Simulation summary

Within r²SCAN+U, Mn7SiO12 (I41/acd) is found to have a depth of the other spin channel's band edge below the valence band maximum of 1.82 eV and a spin splitting between the conduction band edges of 1.83 eV.

La15GdO24 (No. 5) was studied in r2SCAN meta-GGA, where its depth of the other spin channel's band edge below the valence band maximum equals 0.01 eV and its spin splitting between the conduction band edges equals 0.01 eV.

LiCaMoF6 (No. 102) was studied in r²SCAN+U, where its depth of the other spin channel's band edge below the valence band maximum equals 2.88 eV and its spin splitting between the conduction band edges equals 0.14 eV.

Within r²SCAN+U, Tl2NpF6 (No. 63) is found to have a depth of the other spin channel's band edge below the valence band maximum of 0.96 eV and a spin splitting between the conduction band edges of 0.61 eV.

Within r²SCAN+U, RbLi2PuCl6 (No. 148) is found to have a depth of the other spin channel's band edge below the valence band maximum of 1.95 eV and a spin splitting between the conduction band edges of 1.67 eV.

KPaPuS4 (No. 74) was studied in r²SCAN+rVV10, where its depth of the other spin channel's band edge below the valence band maximum equals 2.29 eV and its spin splitting between the conduction band edges equals 0.91 eV.

Within r²SCAN+U, CsFeInF6 (No. 5) is found to have a depth of the other spin channel's band edge below the valence band maximum of 1.95 eV and a spin splitting between the conduction band edges of 0.12 eV.

Within r²SCAN+U, ScVSbO6 (No. 15) is found to have a depth of the other spin channel's band edge below the valence band maximum of 1.08 eV and a spin splitting between the conduction band edges of 0.66 eV.

Mn5O9F (P1) was studied in r²SCAN+U+rVV10, where its depth of the other spin channel's band edge below the valence band maximum equals 1.20 eV and its spin splitting between the conduction band edges equals 1.03 eV.

CrI2Br (C2/m) was studied in r²SCAN+U+rVV10, where its depth of the other spin channel's band edge below the valence band maximum equals 0.15 eV and its spin splitting between the conduction band edges equals 1.52 eV.

Ba4CaCu2Cr4F28 (No. 5) was studied in r²SCAN+U, where its depth of the other spin channel's band edge below the valence band maximum equals 1.18 eV and its spin splitting between the conduction band edges equals 1.51 eV.

Within r²SCAN+U, Ca2VF8 (C2/m) is found to have a depth of the other spin channel's band edge below the valence band maximum of 1.51 eV and a spin splitting between the conduction band edges of 0.74 eV.

Rb2CoRh2S4 (No. 69) was studied in r2SCAN meta-GGA, where its depth of the other spin channel's band edge below the valence band maximum equals 0.27 eV and its spin splitting between the conduction band edges equals 0.36 eV.

Within r²SCAN+rVV10, Pb2PaBr8 (No. 12) is found to have a depth of the other spin channel's band edge below the valence band maximum of 1.96 eV and a spin splitting between the conduction band edges of 0.21 eV.

Within r2SCAN meta-GGA, Y5Re2O12 (No. 12) is found to have a depth of the other spin channel's band edge below the valence band maximum of 0.30 eV and a spin splitting between the conduction band edges of 0.20 eV.

Cs2PuO2Br4 (No. 14) was studied in r²SCAN+U, where its depth of the other spin channel's band edge below the valence band maximum equals 0.01 eV and its spin splitting between the conduction band edges equals 0.38 eV.

Within r²SCAN+U, FePaOsO6 (No. 15) is found to have a depth of the other spin channel's band edge below the valence band maximum of 1.19 eV and a spin splitting between the conduction band edges of 1.62 eV.

CsPuSiS4 (P-1) was studied in r²SCAN+rVV10, where its depth of the other spin channel's band edge below the valence band maximum equals 1.13 eV and its spin splitting between the conduction band edges equals 1.60 eV.

Within r²SCAN+U, Ca4Mn3AlO10 (No. 6) is found to have a depth of the other spin channel's band edge below the valence band maximum of 0.12 eV and a spin splitting between the conduction band edges of 0.22 eV.

K2InPuBr6 (No. 14) was studied in r²SCAN+U, where its depth of the other spin channel's band edge below the valence band maximum equals 0.32 eV and its spin splitting between the conduction band edges equals 1.66 eV.

Within r²SCAN+U, Rb4AgPu3O12 (I4/m) is found to have a depth of the other spin channel's band edge below the valence band maximum of 0.09 eV and a spin splitting between the conduction band edges of 0.23 eV.

Within r²SCAN+U, Ba3FeGe5O14 (C2) is found to have a depth of the other spin channel's band edge below the valence band maximum of 1.29 eV and a spin splitting between the conduction band edges of 0.00 eV.

YbYGe2O7 (No. 5) was studied in r2SCAN meta-GGA, where its depth of the other spin channel's band edge below the valence band maximum equals 0.48 eV and its spin splitting between the conduction band edges equals 3.11 eV.

Within r²SCAN+U, CsPu3O9 (P-1) is found to have a depth of the other spin channel's band edge below the valence band maximum of 0.66 eV and a spin splitting between the conduction band edges of 0.74 eV.